Crystal & Symmetry & Case & Method & Result \\
\hline
Ni$_4$Ti$_4$Si$_3$Ge & Pm & - & DFT-PBE & density of states within about 0.4 eV of the Fermi level 0.568 states/eV per atom; energy of mixing from TiNiGe and TiNiSi in the Pnma structure 0.009 meV/atom \\
Al$_7$Cu & P2/m & neutral aluminum vacancy (site 1 of 5), 32 atoms/cell & DFT-r2SCAN & density of states within about 0.4 eV of the Fermi level 0.360 states/eV per atom \\
TaYSi$_2$ & Pmc2$_1$ & hafnium on the tantalum site, doped with 25% hafnium & DFT-PBEsol & density of states within about 0.4 eV of the Fermi level 0.353 states/eV per atom \\
MoTiN$_2$ & P$\bar{6}$ & - & DFT (LDA) & density of states within about 0.4 eV of the Fermi level 0.305 states/eV per atom \\